formula	space group	theory	remark	K/G	vl [km s⁻¹]	speed of sound (transverse waves) [km s⁻¹]	average sound velocity [km s⁻¹]	Debye temperature (ΘD) [K]	amorphous limit of the lattice thermal conductivity [W m⁻¹ K⁻¹]
YRh₄ZnGa₂	P4/mmm	r2SCAN meta-GGA	metallic, and in good metals electrons carry most of the heat	2.42	5.24	2.71	3.03	367	0.98
Ba₆RhPd₂Ag	R3	r2SCAN meta-GGA	metallic, and in good metals electrons carry most of the heat	2.21	2.43	1.29	1.44	126	0.24
MgHfIrPt	I4̄m2	r2SCAN meta-GGA	metallic, and in good metals electrons carry most of the heat	2.22	4.50	2.39	2.67	313	0.80
Ca₃Al₂Si₃	Cmcm	r2SCAN meta-GGA	metallic, and in good metals electrons carry most of the heat	1.46	6.38	3.82	4.23	444	0.97
C₁₃H₁₂O₃	P2₁	r2SCAN+rVV10	-	2.09	3.81	2.06	2.30	325	1.0
CrFeB	Fmmm	r2SCAN meta-GGA	metallic, and in good metals electrons carry most of the heat	1.40	7.89	4.77	5.27	748	2.2
ordered Ta₀.₇₅Nb₀.₂₅Mn	Pmmm	r2SCAN meta-GGA	metallic, and in good metals electrons carry most of the heat	2.02	5.73	3.13	3.49	430	1.1
La₃P₂Se	P3̄m1	r2SCAN+rVV10	metallic, and in good metals electrons carry most of the heat	1.71	4.97	2.85	3.17	311	0.65
MgRhAuIn	P4mm	r2SCAN meta-GGA	metallic, and in good metals electrons carry most of the heat	3.68	3.90	1.74	1.96	227	0.62
La₈P₃NTe₄	R3̄m	r2SCAN+rVV10	metallic, and in good metals electrons carry most of the heat	1.79	4.52	2.55	2.84	275	0.56
AuNbS₃	Cmcm	r2SCAN meta-GGA	-	2.18	4.78	2.55	2.85	320	0.78
BiMgO₃	R3	r2SCAN meta-GGA	-	2.09	5.21	2.81	3.14	402	1.1
C₂₂H₃₂NiO₄P₂S₄	P1̄	r2SCAN+rVV10	-	1.82	3.39	1.91	2.13	294	0.87
BaCu₆P₂	P4/mmm	r2SCAN meta-GGA	metallic, and in good metals electrons carry most of the heat	2.55	4.36	2.21	2.48	293	0.77
AgSbAsO₆	C2/c	r2SCAN meta-GGA	-	2.26	5.41	2.85	3.19	415	1.2
Ba₄AlGe₃	Pmm2	r2SCAN meta-GGA	metallic, and in good metals electrons carry most of the heat	1.56	3.42	2.01	2.23	204	0.39
W₂CoPt	I4/mmm	r2SCAN meta-GGA	metallic, and in good metals electrons carry most of the heat	2.26	4.99	2.63	2.94	361	0.97
Ca₂Zn₅In	Cmcm	r2SCAN meta-GGA	metallic, and in good metals electrons carry most of the heat	2.09	4.15	2.25	2.51	273	0.64
Ti₂PtC	R3̄m	r2SCAN meta-GGA	metallic, and in good metals electrons carry most of the heat	2.28	5.89	3.10	3.46	438	1.2
Zr₂Ti₂BiSb	I4mm	r2SCAN meta-GGA	metallic, and in good metals electrons carry most of the heat	2.66	4.62	2.31	2.59	279	0.67
Ca2Co12As7	P-6	r2SCAN meta-GGA	metallic, and in good metals electrons carry most of the heat	1.80	5.69	3.21	3.57	449	1.2
YMgPd₄Al₂	R3̄m	r2SCAN meta-GGA	metallic, and in good metals electrons carry most of the heat	2.93	4.69	2.27	2.55	297	0.78
BaIn₆Sn₂	P4/mmm	r2SCAN meta-GGA	metallic, and in good metals electrons carry most of the heat	7.30	2.58	0.88	1.00	96	0.25
Ti2Pd4Zn3	C2/m	r2SCAN meta-GGA	metallic, and in good metals electrons carry most of the heat	3.14	5.00	2.37	2.66	325	0.91
SrNb₂Ir₂	I4/mmm	r2SCAN meta-GGA	metallic, and in good metals electrons carry most of the heat	2.49	4.60	2.35	2.63	283	0.67
Sc₆P₂S	P2₁/c	r2SCAN meta-GGA	metallic, and in good metals electrons carry most of the heat	1.70	6.48	3.72	4.13	453	1.1
K3TaTeSe3	R3m	r2SCAN+rVV10	-	2.26	2.66	1.40	1.57	145	0.29
AgIrTe₂	R3̄m	r2SCAN+rVV10	-	4.36	3.46	1.45	1.64	162	0.39
AgBiSnSe₄	Imma	r2SCAN+rVV10	-	4.47	3.34	1.39	1.57	155	0.37
Y₃Pt₂CuIn₃	P6̄2m	r2SCAN meta-GGA	metallic, and in good metals electrons carry most of the heat	2.26	4.16	2.20	2.45	264	0.62
CsMo₃Se₃	P6₃/m	r2SCAN+rVV10	metallic, and in good metals electrons carry most of the heat	1.81	3.21	1.81	2.01	204	0.44
Y₃CoNi	C2/m	r2SCAN meta-GGA	metallic, and in good metals electrons carry most of the heat	2.48	3.94	2.02	2.26	237	0.55